First-principles data

In-Ga-O in the amorphous phase (In:Ga at. ratio 3:1), O atom (bonded to 2 In and 1 Ga; 3.43 Å from the defect) at interstitial H (charge -1; as a hydroxyl; nearest metals In at 2.6 Å, Ga at 2.8 Å, Ga at 2.8 Å, In at 2.9 Å and Ga at 3.0 Å) | HSE06 on r2SCAN geometries (remark: such values missed their lab check; a learned potential made the glass; it may ionize in a larger cell; metals trap two of the electrons, and in HSE06 such forms are almost never as stable as charge +1; the sign means little, as η is near 1) | quadrupole coupling C_Q of ¹⁷O: 4.23 MHz
Al(C$_{2}$H$_{5}$)$_{3}$Cl* + Ir(CO)$_{3}$* → Al(C$_{2}$H$_{5}$)$_{2}$Cl* + Ir(C$_{2}$H$_{5}$)(CO)$_{3}$* step on the (110) surface of IrAl with mixed Al/Ir termination | optB88-vdW//rev-vdW-DF2 (remark: this method puts whole depositions too far uphill; a bond is so stretched that an adsorbate may be little more than its pieces) | reaction energy (each species adsorbed separately): -0.82 eV
Al2O3 in R-3c, (0001) surface, corundum-type structure, 17.3 Å slab, relaxed in the 1×1 cell, cut between atomic planes 0.48 Å apart, with Al outermost on both sides | r2SCAN (remark: may be a surface state) | depth of the highest filled level below the vacuum level: 6.64 eV
Cl adatom on Mo(110) precovered with 6.2 I atoms per nm², lateral cell area: 1.12 nm² | rev-vdW-DF2 (remark: this method missed its lab check on clean surfaces) | adsorption energy (negative if bound): -3.91 eV | change in adsorption energy from the clean surface (positive if weaker): 0.51 eV